First-principles data

Ca3LaMn4O12 (Pm, No. 6) / r²SCAN+U / elastic modulus c11: 307 GPa / elastic modulus c12: 146 GPa / elastic modulus c13: 114 GPa / elastic modulus c22: 287 GPa / elastic modulus c23: 122 GPa / elastic modulus c33: 293 GPa
K2CoI3Br (P2_1/m, No. 11) / r²SCAN+U+rVV10 / minimum Co–Br interatomic distance: 2.40 Å / minimum Co–I interatomic distance: 2.60 Å / minimum K–Br interatomic distance: 3.28 Å
Ag3BiSb2S6 (P-1, No. 2) / r²SCAN shifted to the HSE06 gap / real part of the refractive index at 589 nm with the electric field 51° off the b axis: 3.58 / refractive index at 589 nm in a direction 31° from the a axis: 3.63 / real part of the refractive index at 589 nm with the electric field 48° off the b axis: 3.76
Sc3PdGaAl2Ge2 (Amm2, No. 38) / r²SCAN / 400–700 nm absorption cross section per volume of a sphere in water in the small-particle limit: 12 μm²/μm³ / 700–1350 nm absorption cross section per volume of a sphere in water in the small-particle limit: 4.4 μm²/μm³